Computed values

Calculations on gaseous Hf(SiCl3)(NMe2)3 (name: tris(dimethylamido)(trichlorosilyl)hafnium) with binary-encounter-Bethe (BEB) theory on Hartree-Fock orbitals with an ωB97M-V threshold (remark: not checked against measurements) yield an electron-impact ionization rate coefficient (Maxwellian electrons, kT = 2 eV) of 1.1e-15 m³/s, an electron-impact ionization rate coefficient (Maxwellian electrons, kT = 3 eV) of 8.3e-15 m³/s, an electron-impact ionization rate coefficient (Maxwellian electrons, kT = 5 eV) of 5.2e-14 m³/s and an electron-impact ionization rate coefficient (Maxwellian electrons, kT = 10 eV) of 2.7e-13 m³/s. With binary-encounter-Bethe (BEB) theory on G0W0 levels//ωB97X-D3(BJ), we obtain for gaseous InBr3(py) (name: tribromo(pyridine)indium) (remark: not checked against measurements) an electron-impact ionization rate coefficient (Maxwellian electrons, kT = 2 eV) of 1e-15 m³/s, an electron-impact ionization rate coefficient (Maxwellian electrons, kT = 3 eV) of 8e-15 m³/s, an electron-impact ionization rate coefficient (Maxwellian electrons, kT = 5 eV) of 4.8e-14 m³/s and an electron-impact ionization rate coefficient (Maxwellian electrons, kT = 10 eV) of 2.3e-13 m³/s. With binary-encounter-Bethe (BEB) theory on Hartree-Fock orbitals with an ωB97M-V threshold, we obtain for gaseous WCl4(OiPr)2 (name: tetrachlorodiisopropoxotungsten) (remark: not checked against measurements) an electron-impact ionization rate coefficient (Maxwellian electrons, kT = 2 eV) of 4.1e-16 m³/s, an electron-impact ionization rate coefficient (Maxwellian electrons, kT = 3 eV) of 4.3e-15 m³/s, an electron-impact ionization rate coefficient (Maxwellian electrons, kT = 5 eV) of 3.5e-14 m³/s and an electron-impact ionization rate coefficient (Maxwellian electrons, kT = 10 eV) of 2.1e-13 m³/s. Calculations on gaseous CrCp(OH) (name: (cyclopentadienyl)(hydroxo)chromium) with binary-encounter-Bethe (BEB) theory on G0W0 levels//ωB97X-D3(BJ) (remark: not checked against measurements) yield an electron-impact ionization rate coefficient (Maxwellian electrons, kT = 2 eV) of 7.5e-16 m³/s, an electron-impact ionization rate coefficient (Maxwellian electrons, kT = 3 eV) of 4.9e-15 m³/s, an electron-impact ionization rate coefficient (Maxwellian electrons, kT = 5 eV) of 2.7e-14 m³/s and an electron-impact ionization rate coefficient (Maxwellian electrons, kT = 10 eV) of 1.3e-13 m³/s. With binary-encounter-Bethe (BEB) theory on G0W0 levels//ωB97X-D3(BJ), we obtain for gaseous AlH2(NiPr2) (name: (diisopropylamido)dihydridoaluminium) (remark: not checked against measurements) an electron-impact ionization rate coefficient (Maxwellian electrons, kT = 2 eV) of 6e-16 m³/s, an electron-impact ionization rate coefficient (Maxwellian electrons, kT = 3 eV) of 4.8e-15 m³/s, an electron-impact ionization rate coefficient (Maxwellian electrons, kT = 5 eV) of 3.2e-14 m³/s and an electron-impact ionization rate coefficient (Maxwellian electrons, kT = 10 eV) of 1.7e-13 m³/s. Calculations on gaseous P(OEt)3 (name: triethoxyphosphine) with binary-encounter-Bethe (BEB) theory on G0W0 levels//ωB97X-D3(BJ) (remark: not checked against measurements) yield an electron-impact ionization rate coefficient (Maxwellian electrons, kT = 2 eV) of 4.7e-16 m³/s, an electron-impact ionization rate coefficient (Maxwellian electrons, kT = 3 eV) of 4.1e-15 m³/s, an electron-impact ionization rate coefficient (Maxwellian electrons, kT = 5 eV) of 2.9e-14 m³/s and an electron-impact ionization rate coefficient (Maxwellian electrons, kT = 10 eV) of 1.6e-13 m³/s. With binary-encounter-Bethe (BEB) theory on G0W0 levels//ωB97X-D3(BJ), we obtain for gaseous MoCl3Br2 (name: dibromotrichloromolybdenum) (remark: not checked against measurements) an electron-impact ionization rate coefficient (Maxwellian electrons, kT = 2 eV) of 6.4e-16 m³/s, an electron-impact ionization rate coefficient (Maxwellian electrons, kT = 3 eV) of 5.5e-15 m³/s, an electron-impact ionization rate coefficient (Maxwellian electrons, kT = 5 eV) of 3.6e-14 m³/s and an electron-impact ionization rate coefficient (Maxwellian electrons, kT = 10 eV) of 1.8e-13 m³/s. Calculations on gaseous Ti(OtBu) (name: (tert-butoxo)titanium) with binary-encounter-Bethe (BEB) theory on G0W0 levels//ωB97X-D3(BJ) (remark: not checked against measurements; a ground state's spin is unsure) yield an electron-impact ionization rate coefficient (Maxwellian electrons, kT = 2 eV) of 2.3e-15 m³/s, an electron-impact ionization rate coefficient (Maxwellian electrons, kT = 3 eV) of 9.6e-15 m³/s, an electron-impact ionization rate coefficient (Maxwellian electrons, kT = 5 eV) of 3.9e-14 m³/s and an electron-impact ionization rate coefficient (Maxwellian electrons, kT = 10 eV) of 1.5e-13 m³/s. Calculations on gaseous GaMe(OMe) (name: methoxo(methyl)gallium) with binary-encounter-Bethe (BEB) theory on G0W0 levels//ωB97X-D3(BJ) (remark: not checked against measurements) yield an electron-impact ionization rate coefficient (Maxwellian electrons, kT = 2 eV) of 4.5e-16 m³/s, an electron-impact ionization rate coefficient (Maxwellian electrons, kT = 3 eV) of 2.9e-15 m³/s, an electron-impact ionization rate coefficient (Maxwellian electrons, kT = 5 eV) of 1.7e-14 m³/s and an electron-impact ionization rate coefficient (Maxwellian electrons, kT = 10 eV) of 8.2e-14 m³/s. Calculations on gaseous MoO(NMe2) (name: (dimethylamido)oxomolybdenum) with binary-encounter-Bethe (BEB) theory on G0W0 levels//ωB97X-D3(BJ) (remark: not checked against measurements) yield an electron-impact ionization rate coefficient (Maxwellian electrons, kT = 2 eV) of 8.6e-16 m³/s, an electron-impact ionization rate coefficient (Maxwellian electrons, kT = 3 eV) of 5.1e-15 m³/s, an electron-impact ionization rate coefficient (Maxwellian electrons, kT = 5 eV) of 2.6e-14 m³/s and an electron-impact ionization rate coefficient (Maxwellian electrons, kT = 10 eV) of 1.2e-13 m³/s. Calculations on gaseous MoH2Cl (name: chlorodihydridomolybdenum) with binary-encounter-Bethe (BEB) theory on G0W0 levels//ωB97X-D3(BJ) (remark: not checked against measurements) yield an electron-impact ionization rate coefficient (Maxwellian electrons, kT = 2 eV) of 3.8e-16 m³/s, an electron-impact ionization rate coefficient (Maxwellian electrons, kT = 3 eV) of 3e-15 m³/s, an electron-impact ionization rate coefficient (Maxwellian electrons, kT = 5 eV) of 1.8e-14 m³/s and an electron-impact ionization rate coefficient (Maxwellian electrons, kT = 10 eV) of 8.4e-14 m³/s. With binary-encounter-Bethe (BEB) theory on G0W0 levels//ωB97X-D3(BJ), we obtain for gaseous VBr4 (name: vanadium tetrabromide) (remark: not checked against measurements) an electron-impact ionization rate coefficient (Maxwellian electrons, kT = 2 eV) of 5.9e-16 m³/s, an electron-impact ionization rate coefficient (Maxwellian electrons, kT = 3 eV) of 5.1e-15 m³/s, an electron-impact ionization rate coefficient (Maxwellian electrons, kT = 5 eV) of 3.3e-14 m³/s and an electron-impact ionization rate coefficient (Maxwellian electrons, kT = 10 eV) of 1.6e-13 m³/s. Calculations on gaseous GeCl3(hfac) (name: trichloro(hexafluoroacetylacetonato)germane) with binary-encounter-Bethe (BEB) theory on G0W0 levels//ωB97X-D3(BJ) (remark: not checked against measurements) yield an electron-impact ionization rate coefficient (Maxwellian electrons, kT = 2 eV) of 2.6e-16 m³/s, an electron-impact ionization rate coefficient (Maxwellian electrons, kT = 3 eV) of 2.9e-15 m³/s, an electron-impact ionization rate coefficient (Maxwellian electrons, kT = 5 eV) of 2.4e-14 m³/s and an electron-impact ionization rate coefficient (Maxwellian electrons, kT = 10 eV) of 1.6e-13 m³/s. Calculations on gaseous SiMe(OMe)2 (name: dimethoxo(methyl)silicon) with binary-encounter-Bethe (BEB) theory on G0W0 levels//ωB97X-D3(BJ) (remark: not checked against measurements) yield an electron-impact ionization rate coefficient (Maxwellian electrons, kT = 2 eV) of 4.7e-16 m³/s, an electron-impact ionization rate coefficient (Maxwellian electrons, kT = 3 eV) of 3.3e-15 m³/s, an electron-impact ionization rate coefficient (Maxwellian electrons, kT = 5 eV) of 2e-14 m³/s and an electron-impact ionization rate coefficient (Maxwellian electrons, kT = 10 eV) of 1.1e-13 m³/s. Calculations on gaseous FeCl3 (name: iron trichloride) with binary-encounter-Bethe (BEB) theory on G0W0 levels//ωB97X-D3(BJ) (remark: not checked against measurements) yield an electron-impact ionization rate coefficient (Maxwellian electrons, kT = 2 eV) of 2e-16 m³/s, an electron-impact ionization rate coefficient (Maxwellian electrons, kT = 3 eV) of 2.1e-15 m³/s, an electron-impact ionization rate coefficient (Maxwellian electrons, kT = 5 eV) of 1.6e-14 m³/s and an electron-impact ionization rate coefficient (Maxwellian electrons, kT = 10 eV) of 8.7e-14 m³/s. With binary-encounter-Bethe (BEB) theory on G0W0 levels//ωB97X-D3(BJ), we obtain for gaseous SbOBr2 (name: dibromooxoantimony) (remark: not checked against measurements) an electron-impact ionization rate coefficient (Maxwellian electrons, kT = 2 eV) of 4e-16 m³/s, an electron-impact ionization rate coefficient (Maxwellian electrons, kT = 3 eV) of 3.4e-15 m³/s, an electron-impact ionization rate coefficient (Maxwellian electrons, kT = 5 eV) of 2.2e-14 m³/s and an electron-impact ionization rate coefficient (Maxwellian electrons, kT = 10 eV) of 1.1e-13 m³/s. With binary-encounter-Bethe (BEB) theory on G0W0 levels//ωB97X-D3(BJ), we obtain for gaseous HfF2(NMe2)2 (name: bis(dimethylamido)difluorohafnium) (remark: not checked against measurements) an electron-impact ionization rate coefficient (Maxwellian electrons, kT = 2 eV) of 5.7e-16 m³/s, an electron-impact ionization rate coefficient (Maxwellian electrons, kT = 3 eV) of 4.3e-15 m³/s, an electron-impact ionization rate coefficient (Maxwellian electrons, kT = 5 eV) of 2.8e-14 m³/s and an electron-impact ionization rate coefficient (Maxwellian electrons, kT = 10 eV) of 1.5e-13 m³/s. Calculations on gaseous SiBr3 (name: tribromosilyl radical) with binary-encounter-Bethe (BEB) theory on G0W0 levels//ωB97X-D3(BJ) (remark: not checked against measurements) yield an electron-impact ionization rate coefficient (Maxwellian electrons, kT = 2 eV) of 5.3e-16 m³/s, an electron-impact ionization rate coefficient (Maxwellian electrons, kT = 3 eV) of 4.3e-15 m³/s, an electron-impact ionization rate coefficient (Maxwellian electrons, kT = 5 eV) of 2.7e-14 m³/s and an electron-impact ionization rate coefficient (Maxwellian electrons, kT = 10 eV) of 1.3e-13 m³/s. Calculations on gaseous BMe2(Me-amd) (name: (N,N'-dimethylacetamidinato)dimethylborane) with binary-encounter-Bethe (BEB) theory on Hartree-Fock orbitals with an ωB97M-V threshold (remark: not checked against measurements) yield an electron-impact ionization rate coefficient (Maxwellian electrons, kT = 2 eV) of 5.8e-16 m³/s, an electron-impact ionization rate coefficient (Maxwellian electrons, kT = 3 eV) of 4.2e-15 m³/s, an electron-impact ionization rate coefficient (Maxwellian electrons, kT = 5 eV) of 2.7e-14 m³/s and an electron-impact ionization rate coefficient (Maxwellian electrons, kT = 10 eV) of 1.4e-13 m³/s. Calculations on gaseous PFBr2 (name: dibromofluorophosphine) with binary-encounter-Bethe (BEB) theory on G0W0 levels//ωB97X-D3(BJ) (remark: not checked against measurements) yield an electron-impact ionization rate coefficient (Maxwellian electrons, kT = 2 eV) of 3.3e-16 m³/s, an electron-impact ionization rate coefficient (Maxwellian electrons, kT = 3 eV) of 2.8e-15 m³/s, an electron-impact ionization rate coefficient (Maxwellian electrons, kT = 5 eV) of 1.8e-14 m³/s and an electron-impact ionization rate coefficient (Maxwellian electrons, kT = 10 eV) of 9.2e-14 m³/s. Calculations on gaseous Rh(acac)(CO) (name: (acetylacetonato)(carbonyl)rhodium) with binary-encounter-Bethe (BEB) theory on G0W0 levels//ωB97X-D3(BJ) (remark: not checked against measurements) yield an electron-impact ionization rate coefficient (Maxwellian electrons, kT = 2 eV) of 1.2e-15 m³/s, an electron-impact ionization rate coefficient (Maxwellian electrons, kT = 3 eV) of 7.4e-15 m³/s, an electron-impact ionization rate coefficient (Maxwellian electrons, kT = 5 eV) of 4e-14 m³/s and an electron-impact ionization rate coefficient (Maxwellian electrons, kT = 10 eV) of 1.9e-13 m³/s. With binary-encounter-Bethe (BEB) theory on G0W0 levels//ωB97X-D3(BJ), we obtain for gaseous Mo(CO)(PF3) (name: carbonyl(trifluorophosphine)molybdenum) (remark: not checked against measurements; a ground state's spin is unsure) an electron-impact ionization rate coefficient (Maxwellian electrons, kT = 2 eV) of 1.2e-15 m³/s, an electron-impact ionization rate coefficient (Maxwellian electrons, kT = 3 eV) of 6.3e-15 m³/s, an electron-impact ionization rate coefficient (Maxwellian electrons, kT = 5 eV) of 2.9e-14 m³/s and an electron-impact ionization rate coefficient (Maxwellian electrons, kT = 10 eV) of 1.2e-13 m³/s. Calculations on gaseous GaEtCl2 (name: dichloro(ethyl)gallium) with binary-encounter-Bethe (BEB) theory on G0W0 levels//ωB97X-D3(BJ) (remark: not checked against measurements) yield an electron-impact ionization rate coefficient (Maxwellian electrons, kT = 2 eV) of 2.7e-16 m³/s, an electron-impact ionization rate coefficient (Maxwellian electrons, kT = 3 eV) of 2.7e-15 m³/s, an electron-impact ionization rate coefficient (Maxwellian electrons, kT = 5 eV) of 1.9e-14 m³/s and an electron-impact ionization rate coefficient (Maxwellian electrons, kT = 10 eV) of 1.1e-13 m³/s. Calculations on gaseous AlOF2 (name: difluorooxoaluminium) with binary-encounter-Bethe (BEB) theory on G0W0 levels//ωB97X-D3(BJ) (remark: not checked against measurements) yield an electron-impact ionization rate coefficient (Maxwellian electrons, kT = 2 eV) of 2.1e-17 m³/s, an electron-impact ionization rate coefficient (Maxwellian electrons, kT = 3 eV) of 3.3e-16 m³/s, an electron-impact ionization rate coefficient (Maxwellian electrons, kT = 5 eV) of 3.6e-15 m³/s and an electron-impact ionization rate coefficient (Maxwellian electrons, kT = 10 eV) of 2.7e-14 m³/s. Calculations on gaseous CH3CF2CH3 (name: 2,2-difluoropropane) with binary-encounter-Bethe (BEB) theory on G0W0 levels//ωB97X-D3(BJ) (remark: not checked against measurements) yield an electron-impact ionization rate coefficient (Maxwellian electrons, kT = 2 eV) of 4.9e-17 m³/s, an electron-impact ionization rate coefficient (Maxwellian electrons, kT = 3 eV) of 6.9e-16 m³/s, an electron-impact ionization rate coefficient (Maxwellian electrons, kT = 5 eV) of 6.8e-15 m³/s and an electron-impact ionization rate coefficient (Maxwellian electrons, kT = 10 eV) of 4.9e-14 m³/s. With binary-encounter-Bethe (BEB) theory on G0W0 levels//ωB97X-D3(BJ), we obtain for gaseous iPr-fmd (name: the neutral radical of the N,N'-diisopropylformamidinato ligand) (remark: not checked against measurements) an electron-impact ionization rate coefficient (Maxwellian electrons, kT = 2 eV) of 4.4e-16 m³/s, an electron-impact ionization rate coefficient (Maxwellian electrons, kT = 3 eV) of 4e-15 m³/s, an electron-impact ionization rate coefficient (Maxwellian electrons, kT = 5 eV) of 2.8e-14 m³/s and an electron-impact ionization rate coefficient (Maxwellian electrons, kT = 10 eV) of 1.6e-13 m³/s. Calculations on gaseous ZrCl3(NCO) (name: trichloro(isocyanato)zirconium) with binary-encounter-Bethe (BEB) theory on G0W0 levels//ωB97X-D3(BJ) (remark: not checked against measurements) yield an electron-impact ionization rate coefficient (Maxwellian electrons, kT = 2 eV) of 2.5e-16 m³/s, an electron-impact ionization rate coefficient (Maxwellian electrons, kT = 3 eV) of 2.7e-15 m³/s, an electron-impact ionization rate coefficient (Maxwellian electrons, kT = 5 eV) of 2.1e-14 m³/s and an electron-impact ionization rate coefficient (Maxwellian electrons, kT = 10 eV) of 1.2e-13 m³/s. With binary-encounter-Bethe (BEB) theory on Hartree-Fock orbitals with an ωB97M-V threshold, we obtain for gaseous NiCl (name: nickel monochloride) (remark: not checked against measurements; its ionization threshold is unsure; an electronic state is unsure) an electron-impact ionization rate coefficient (Maxwellian electrons, kT = 2 eV) of 2.9e-16 m³/s and an electron-impact ionization rate coefficient (Maxwellian electrons, kT = 3 eV) of 2.1e-15 m³/s. Calculations on gaseous Co(SiH3)(CO)4 (name: tetracarbonyl(silyl)cobalt) with binary-encounter-Bethe (BEB) theory on G0W0 levels//ωB97X-D3(BJ) (remark: not checked against measurements) yield an electron-impact ionization rate coefficient (Maxwellian electrons, kT = 2 eV) of 3.9e-16 m³/s, an electron-impact ionization rate coefficient (Maxwellian electrons, kT = 3 eV) of 3e-15 m³/s, an electron-impact ionization rate coefficient (Maxwellian electrons, kT = 5 eV) of 2e-14 m³/s and an electron-impact ionization rate coefficient (Maxwellian electrons, kT = 10 eV) of 1.1e-13 m³/s. Calculations on gaseous Co(MeCp)H (name: hydrido(methylcyclopentadienyl)cobalt) with binary-encounter-Bethe (BEB) theory on G0W0 levels//ωB97X-D3(BJ) (remark: not checked against measurements) yield an electron-impact ionization rate coefficient (Maxwellian electrons, kT = 2 eV) of 6.6e-16 m³/s, an electron-impact ionization rate coefficient (Maxwellian electrons, kT = 3 eV) of 4.5e-15 m³/s, an electron-impact ionization rate coefficient (Maxwellian electrons, kT = 5 eV) of 2.6e-14 m³/s and an electron-impact ionization rate coefficient (Maxwellian electrons, kT = 10 eV) of 1.3e-13 m³/s. Calculations on gaseous VCl3(NCO) (name: trichloro(isocyanato)vanadium) with binary-encounter-Bethe (BEB) theory on G0W0 levels//ωB97X-D3(BJ) (remark: not checked against measurements) yield an electron-impact ionization rate coefficient (Maxwellian electrons, kT = 2 eV) of 2.5e-16 m³/s, an electron-impact ionization rate coefficient (Maxwellian electrons, kT = 3 eV) of 2.6e-15 m³/s, an electron-impact ionization rate coefficient (Maxwellian electrons, kT = 5 eV) of 2e-14 m³/s and an electron-impact ionization rate coefficient (Maxwellian electrons, kT = 10 eV) of 1.1e-13 m³/s. Calculations on gaseous 4-MeOC6H4NH2 (name: 4-methoxyaniline) with binary-encounter-Bethe (BEB) theory on G0W0 levels//ωB97X-D3(BJ) (remark: not checked against measurements) yield an electron-impact ionization rate coefficient (Maxwellian electrons, kT = 2 eV) of 9.5e-16 m³/s, an electron-impact ionization rate coefficient (Maxwellian electrons, kT = 3 eV) of 5.8e-15 m³/s, an electron-impact ionization rate coefficient (Maxwellian electrons, kT = 5 eV) of 3.2e-14 m³/s and an electron-impact ionization rate coefficient (Maxwellian electrons, kT = 10 eV) of 1.5e-13 m³/s.